{"compound": "Nb6C3N", "space_group": "No. 146", "method": "PBEsol", "density of electronic states g(E) within roughly 0.4 eV on either side of the Fermi level [states/eV per atom]": 0.440}
{"compound": "Y2Co12P7", "space_group": "P-6", "method": "PBEsol", "density of electronic states g(E) within roughly 0.4 eV on either side of the Fermi level [states/eV per atom]": 0.701, "spin polarization near EF [%]": -7.55, "maximum local spin moment [μB]": 0.703}
{"compound": "TiNb3C2P2(11-20) surface", "space_group": "No. 156", "system": "4.9 Å film", "method": "r2SCAN+SOC", "work function [eV]": 4.21}
{"compound": "RbCdIrCl6(11-20) surface", "space_group": "No. 149", "system": "13.0 Å film", "method": "HSE06", "EA [eV]": 4.68}
{"compound": "KAuCl4 (potassium tetrachloroaurate)", "space_group": "No. 14", "system": "neutral gold vacancy (site 2 of 2), 24-atom cell", "method": "PBEsol", "net spin magnetization integrated over the cell [μB]": 1, "maximum local spin moment [μB]": 0.349}
{"compound": "SrLaNiO4", "space_group": "No. 63", "system": "zirconium incorporated on the lanthanum sublattice, 1 in 4", "method": "HSE06", "remark": "doubtful: the cell isn't fully relaxed", "energy of substitution [eV]": -3.49}
{"compound": "Rb3LaCl6", "space_group": "C2/m", "system": "(010) surface, 16.0 Å film", "method": "PBEsol", "ionization potential [eV]": 6.90}
{"compound": "NiAgCu3(11-20) surface", "space_group": "No. 160", "system": "5.2 Å film", "method": "PBEsol", "density of electronic states g(E) within roughly 0.2 eV on either side of the Fermi level [states/eV per atom]": 0.742, "spin polarization near EF [%]": -38.61, "maximum local spin moment [μB]": 0.500}
{"compound": "ScAuAg", "system": "(110)-oriented film, about 7 Å thick, with Cd for the outermost Ag", "method": "r2SCAN", "density of electronic states g(E) within roughly 0.2 eV on either side of the Fermi level [states/eV per atom]": 0.478}
{"compound": "Ta2Mo5(10-11) surface", "space_group": "No. 166", "system": "11.4 Å film", "method": "r2SCAN+SOC", "work function [eV]": 3.87}
{"compound": "L1₂-ordered Pd3Ag", "method": "vdW-DF-cx", "density of electronic states g(E) within roughly 0.2 eV on either side of the Fermi level [states/eV per atom]": 1.049}
{"compound": "CaBiO2Cl(110) surface", "space_group": "No. 11", "system": "10.2 Å film", "method": "SCAN+rVV10", "remark": "doubtful: it includes the strain energy of another functional's geometry", "surface energy γ [J/m^2]": 0.61}
{"compound": "Sc4HfN4", "space_group": "No. 166", "system": "neutral hafnium vacancy, 36-atom cell", "method": "r2SCAN+SOC", "density of electronic states g(E) within roughly 0.4 eV on either side of the Fermi level [states/eV per atom]": 0.297}
{"compound": "Mg3CdZn4O8", "space_group": "C2", "system": "Al substituting for Zn (site 2 of 3), 12.5% Al", "method": "PBEsol", "calculated widest gap in the density of states around EF [eV]": 1.444, "calculated energy gap between occupied and unoccupied states [eV]": 0.000}
{"compound": "AlB2", "space_group": "P6/mmm", "system": "Zn substituting for Al, 1 in 8", "method": "HSE06", "density of electronic states g(E) within roughly 0.4 eV on either side of the Fermi level [states/eV per atom]": 0.095}
{"compound": "Hf3Ge2", "space_group": "No. 127", "system": "calcium incorporated on the hafnium sublattice (4-fold site), 1 in 18", "method": "rev-vdW-DF2", "remark": "doubtful: it includes the strain energy of another functional's geometry", "energy of substitution [eV]": 1.39}